HSE06 hybrid DFT gives a phosphorus–fluorine defect pair (PSi–FC) in 4H-SiC (space group P63mc, No. 186) (4H polytype, charge +1, spin 1/2, on the hexagonal site of Si and the quasi-cubic site of C, about C1 symmetry, nucleus: Si with 4 C at 1.88 to 1.91 Å, 3.09 Å from the atom with the most spin) (remark: the isotropic part lacks core polarization) an isotropic ²⁹Si hyperfine coupling a of -20.4 MHz and an axial ²⁹Si hyperfine coupling b (A∥ = a + 2b) of -2.29 MHz.
DD-PBE0 on HSE06 geometries gives a silicon–oxygen divacancy (VSi–VO) in alpha-quartz SiO2 (space group P3221, No. 154) (charge -1, spin 1/2, about C1 symmetry, nucleus: Si with 4 O at 1.59 to 1.65 Å, 1.59 Å from the atom with the most spin) (remark: the isotropic part lacks core polarization) an isotropic ²⁹Si hyperfine coupling a of 28.6 MHz and an axial ²⁹Si hyperfine coupling b (A∥ = a + 2b) of -1.58 MHz.
HSE06 hybrid DFT predicts that N on O's site next to interstitial H in Si2N2O (space group Cmc21) (charge -1, spin 1/2, about Cs symmetry, nucleus: Si with 1 O at 1.63 Å and 3 N at 1.71 to 1.73 Å, 3.02 Å from the atom with the most spin, mean of 2 alike) (remark: this charge is never the stable one; the isotropic part lacks core polarization) has an isotropic ²⁹Si hyperfine coupling a of -52.3 MHz and an axial ²⁹Si hyperfine coupling b (A∥ = a + 2b) of -2.28 MHz.
HSE06 hybrid DFT gives oxygen at an interstitial site (O_{i}) in beta-Si3N4 (space group P63/m, No. 176) (charge -1, spin 1/2, about Cs symmetry, nucleus: Si with 4 N at 1.74 Å, 3.06 Å from the atom with the most spin) (remark: this charge is never the stable one; the isotropic part lacks core polarization) an isotropic ²⁹Si hyperfine coupling a of -0.89 MHz and an axial ²⁹Si hyperfine coupling b (A∥ = a + 2b) of -0.53 MHz.
DD-PBE0 on HSE06 geometries gives tungsten at an interstitial site (W_{i}) in diamond cubic Si (space group Fd-3m, No. 227) (charge +1, spin 1/2, about C3v symmetry, nucleus: Si with 4 Si at 2.34 to 2.35 Å, 4.84 Å from the atom with the most spin) (remark: sensitive to the k-mesh; rough, as it's sensitive to the k-mesh; the isotropic part lacks core polarization) an isotropic ²⁹Si hyperfine coupling a of -35.8 MHz and an axial ²⁹Si hyperfine coupling b (A∥ = a + 2b) of -7.68 MHz.